First-principles data

- polar o-ZrO₂ with 3.12% of the cations replaced by Ba and 1.56% of the O sites left vacant as compensation, (111) film, 0% biaxial strain, Zr₃₁BaO₆₃ SQS cell, homogeneous polarization switching via Pbcm with O crossing the cation planes: LDA (remark: not checked against measurements) switching barrier 128.8 meV per formula unit, energy of the reversed state relative to the start, with the dopants left in place -0.1 meV per formula unit, spontaneous polarization (half the charge switched along c) 63.2 μC/cm²
- adsorbate-free (111) surface of CoSi₂ with Si/Co/Si as its top three atomic layers, C atom (bonded to H, 2 C and Mg; one of 3 alike) of intact adsorbed MgCp2, coverage 0.91 × 10¹⁴ cm⁻²: r2SCAN+rVV10 (remark: partly dissociated, with a bond stretched by over 18%) bond length C-H 1.08 Å, shortest bond length C-C 1.38 Å, longest bond length C-C 1.45 Å, bond length C-Mg 2.40 Å, height above the adsorbate-free surface's top heavy atom 3.8 Å
- amorphous 10:1:1 indium-gallium-zinc oxide, O atom (bonded to 3 In and 1 Zn; 2.80 Å from the defect) at interstitial H (charge -1; as H on metal; nearest metals Zn at 1.8 Å, In at 2.0 Å, In at 2.1 Å, Zn at 3.2 Å and In at 3.3 Å): LAK on r2SCAN geometries (remark: such values missed their lab check; a learned potential made the glass; usually not the lowest form at this charge) quadrupole coupling C_Q of ¹⁷O 2.26 MHz
- Ru (0001), bare, reaction Ru(tmm)(CO)3 → C7H5O3Ru* + H* (by C-H scission; Ru(tmm)(CO)3 = tricarbonyl(trimethylenemethane)ruthenium) at a full inhibitor layer of 1,3-dimethylimidazol-2-ylidene (bound by IMe → C5H7N2* + ½ H2; 3.8 per nm²), less one molecule per cell,, supercell area 1.57 nm², p_gas = 10 Pa: transition-state theory on rev-vdW-DF2//r2SCAN+rVV10 (remark: not checked against measurements; assumes that the H is carried off; from a constrained structure, not a true saddle; the top may be a constrained point on the way into the layer; with estimated vibrations) log10 of the net rate per site in s⁻¹, ignoring competing reactions (150 °C) -4.9, log10 of the net rate per site in s⁻¹, ignoring competing reactions (250 °C) -4.2, log10 of the net rate per site in s⁻¹, ignoring competing reactions (350 °C) -3.7
- H/Si(110) (H-capped everywhere but the reacting site), band of the Si-Si stretch of SiH3 bonded to Si (mixed with the motion of the slab's own bonds; Si-Si stretch of SiH2 bonded to two Si; one mode per cell) at the reacting site after the step Si2H6(g) → Si2H5* + H* (at two bonded surface atoms (bare Si and bare Si)), 1.3 nm² supercell: PBEsol (remark: not checked against measurements; the product may have lower forms; less sure, as it couples to atoms that were held) infrared intensity (per cell, field normal to the surface) 0.1 km/mol
- Mo (110), bare, reaction Mo(PhEt)2 → Mo(PhEt)* + PhEt* (Mo(PhEt)2 = bis(ethylbenzene)molybdenum) at a full inhibitor layer of acetylacetone (enol) (bound by Hacac → C5H7O2* + ½ H2; 3.3 per nm²), less one molecule per cell,, 1.54 nm² surface unit cell: r2SCAN+rVV10 (remark: not checked against measurements; from a constrained structure, not a true saddle; the top may be a constrained point on the way into the layer) transition-state energy (relative to the separated reactants) 2.42 eV, shift of the transition-state energy by the inhibitor (inhibited less uninhibited surface, each at its best site) 5.68 eV
- hexagonal 2H-WS₂ (P63/mmc) with S sites 2.08% occupied by Br (7.7×10²⁰ dopants/cm³), bulk layered compound, periodic impurities in the neutral charge state, lattice vectors from r2SCAN+rVV10 before doping, SOC off: r2SCAN on r2SCAN+rVV10 geometries (remark: not checked against measurements; its carriers are neither clearly free nor bound) shift of the valence band edge on doping (aligned at the host's cores) -0.028 eV, spectral weight kept by the valence band edge 99 %, share of the valence band edge on Br 0.2 %, shift of the conduction band edge on doping (aligned at the host's cores) -0.095 eV, spectral weight kept by the conduction band edge 91 %, share of the conduction band edge on Br 2.0 %
- an O vacancy near the interface of amorphous Al2O3 on monolayer WSe2, 1.7 Å into the amorphous Al2O3 from interface 1, total charge +1, reaction: H in the O vacancy → the vacancy + H on a nearby anion: r2SCAN+rVV10 + transition-state theory with a kT/h prefactor (remark: one path at one site in one model; may include a change elsewhere in the stack; not checked against measurements) log10 of the zero-point-corrected forward rate per second (at 125 °C) -5.3, log10 of the zero-point-corrected forward rate per second (at 400 °C) 2.4, log10 of the zero-point-corrected reverse rate per second (at 125 °C) 2.0, log10 of the zero-point-corrected reverse rate per second (at 400 °C) 6.7
- BH₂N(C(CH₃)(NCH₃))(CH₃)* on Cu(111): rev-vdW-DF2 shortest bond from adsorbate B to surface Cu 2.17 Å, shortest bond from adsorbate H to surface Cu 1.78 Å, shortest bond from adsorbate N to surface Cu 2.06 Å, longest B-H bond length within the adsorbate 1.26 Å, B-N bond length within the adsorbate 1.50 Å, longest N-C bond length within the adsorbate 1.47 Å
- rutile TiO2 with 1 Mg for Ti and 1 O vacancy in 8 formula units, lowest arrangement found, (110) film clamped to the lattice of RuO2, space group P1, the ideal rutile cell's axes a ≤ b: PBEsol (remark: not checked against measurements; for one orientation of the dopants; the cell is polar, so this may be a frozen ferroelectric's response; undoped rutile TiO2 comes out much too soft; includes local shifts around the defects) ionic polarization from formal charges 22.9 μC/cm²
- a-InGaZnO₄ (cooling rate 270 K/ps), O atom (bonded to 1 Ga and 2 Zn; 2.78 Å from the defect) at an O vacancy holding one H (charge -1; as H on metal; the missing O was bonded to 1 In, 1 Ga and 2 Zn; nearest metals Ga at 1.9 Å, In at 2.2 Å, Zn at 2.2 Å, Zn at 2.7 Å and Zn at 3.6 Å): LAK on r2SCAN geometries (remark: such values missed their lab check; a learned potential made the glass; it may ionize in a larger cell; metals trap two of the electrons, and in HSE06 such forms are almost never as stable as charge +1) quadrupole coupling C_Q of ¹⁷O 4.79 MHz
- Si₃N₄/GaN(1-100) interface, Si atom (bonded to 4 N at 1.73 to 1.84 Å and 1 H at 1.77 Å; 1.0 Å into the amorphous Si3N4 from the interface) in a stack: PBEsol ΔSCF on HSE06 geometries (remark: atoms' shifts narrowly missed their lab check; one small model of the interface; the frozen core made Si's shifts 12% too large in test molecules) core-level Si 2p binding-energy shift (relative to the mean line inside the amorphous Si3N4) -0.28 eV, initial-state part of the Si 2p shift (relative to the mean line inside the amorphous Si3N4) -0.08 eV, final-state (screening) part of the Si 2p shift (relative to the mean line inside the amorphous Si3N4) -0.20 eV
- vacancy-compensated Ga-doped Hf₀.₅Zr₀.₅O₂ (monoclinic, P21/c) with 12.5% Ga on cation sites and 3.12% vacancies on O sites, Hf₁₄Zr₁₄Ga₄O₆₂ SQS supercell, one configuration, matched to the polar phase's (001) plane at -2% biaxial strain, own lowest-energy orientation: r2SCAN+rVV10 mean Bader charge of Ga 2.02 e, mean Bader charge of Hf 2.71 e, mean Bader charge of Zr 2.67 e, mean Bader charge of O -1.34 e
- SiCl2 adsorbed on amorphous HfO2 with 6.7 OH per nm², coverage 0.84 per nm², intact: r2SCAN+rVV10 (remark: not checked against measurements; one small patch, and a learned potential made the glass; a bond of the surface opens) adsorption energy (negative if bound) -2.08 eV
- Ga + Os system (two neutral atoms in free space), unrestricted formalism, lowest electronic state obtained: scalar-relativistic r2SCAN net number of unpaired spins (0.8 Å apart) 1, net number of unpaired spins (0.9 Å apart) 1, net number of unpaired spins (1 Å apart) 1, net number of unpaired spins (1.1 Å apart) 1, net number of unpaired spins (1.2 Å apart) 1, net number of unpaired spins (1.3 Å apart) 1
- amorphous 5:1:3 indium-gallium-zinc oxide, Zn atom (bonded to 4 O; 3.58 Å from the defect) at an O vacancy holding one H (charge -1; as H on metal; the missing O was bonded to 2 In, 1 Ga and 1 Zn; nearest metals Ga at 2.0 Å, In at 2.2 Å, In at 2.2 Å, Zn at 2.3 Å and In at 3.4 Å): r2SCAN (remark: not checked against measurements; a learned potential made the glass; it may ionize in a larger cell; metals trap two of the electrons, and in HSE06 such forms are almost never as stable as charge +1; without the cell's charged background, about 0.2 eV higher per unit of positive charge; with the core hole its sign may differ) initial-state Zn 1s binding-energy shift (relative to its element's mean in the defect-free film) -0.01 eV, initial-state Zn 1s binding-energy shift (relative to the same atom without the defect) -0.04 eV
- Cl in place of one Si atom 5.0 Å below the Ni/Si-terminated NiSi(010) surface, axes b < a < c: rev-vdW-DF2 (remark: this method missed its lab check on pure metals) substitution energy (Cl taken from gaseous HCl minus ½ H2, Si returned to solid Si) 2.96 eV
- SiMe3(NMe2) adsorbed on bare θ-TaN(0001), ending in Ta, associative (non-dissociative) adsorption at 1.12 nm⁻²: r2SCAN+rVV10 (remark: the surface is metastable, as it has a lower form; at best metastable, as a reacted form is lower in r2SCAN+rVV10) shortest bond from adsorbate C to surface Ta 2.75 Å, shortest bond from adsorbate N to surface Ta 2.45 Å, shortest bond from adsorbate H to surface Ta 2.23 Å, largest change in Si-N bond length on adsorption 0.094 Å, largest change in C-N bond length on adsorption 0.038 Å, largest change in C-H bond length on adsorption 0.028 Å
- aluminum arsenide (AlAs), Co_{Al} center, spin magnetic moments of 2 and 3 μB in charge states 0 and -1, respectively: r2SCAN (remark: this method missed its lab check) transition level above valence band (0/-1) 0.30 eV, transition level below conduction band (0/-1) 1.51 eV
- Si2N2O (space group Cmc21), Zn on Si's site, charge 0, spin 1, about C1 symmetry, nucleus: O with 2 Si at 1.61 to 1.63 Å, 2.66 Å from the atom with the most spin: DD-PBE0 on HSE06 geometries isotropic ¹⁷O hyperfine coupling a -6.67 MHz, axial ¹⁷O hyperfine coupling b (A∥ = a + 2b) -1.99 MHz, quadrupole coupling eQVzz/h of ¹⁷O -5.21 MHz, net spin on the atom (in its Voronoi cell) 0.021 electrons
- gas-phase dissociative ionization e⁻ + RhCp(PH3) → Rh(PH3) + Cp⁺ + 2 e⁻: B2GP-PLYP-D3(BJ)//ωB97X-D3(BJ) (remark: not checked against measurements; a ground state's spin is unsure) thermochemical threshold energy at 0 K 11.10 eV
- amorphous In-Ga-Zn oxide (In:Ga:Zn = 2:1:1), In atom (bonded to 5 O at 2.03 to 2.31 Å), defect-free, quenched sample 1: r2SCAN with semicore states (remark: such values missed their lab check, which had only other elements; a learned potential made the glass) quadrupole coupling C_Q of ¹¹⁵In -130 MHz
- α-quartz SiO2 (space group P3221), interstitial N, net spin 0 μB at charge +1 and 1 μB at charge 0: DD-r2SCAN (remark: a lower electronic state was found) mass-weighted displacement ΔQ between the charge states (+1/0) 1.86 amu^½ Å, largest displacement of an atom between the charge states (+1/0) 0.18 Å
- protonolysis reaction ScCl₃(g) + HI(g) → ScCl₂I(g) + HCl(g): collision-limit rate theory on PW6B95-D3(BJ)//ωB97X-D3(BJ) (remark: the same calculation in ωB97M-V missed its lab check on rates; no saddle was found, and the real rate may be far lower) log10 of an upper bound on the rate constant in cm³ molecule⁻¹ s⁻¹ (100 °C, high-pressure limit) -10.6, log10 of an upper bound on the rate constant in cm³ molecule⁻¹ s⁻¹ (200 °C, high-pressure limit) -10.3, log10 of an upper bound on the rate constant in cm³ molecule⁻¹ s⁻¹ (300 °C, high-pressure limit) -10.1, log10 of an upper bound on the rate constant in cm³ molecule⁻¹ s⁻¹ (400 °C, high-pressure limit) -10.0